Calculated properties

Co$_2$CaSi$_2$N (space group I4/mmm), B substituting for N, 1/5 substitution; HSE12; mean density of states in a window of roughly ±0.4 eV centred on E$_F$ 0.261 states/eV per atom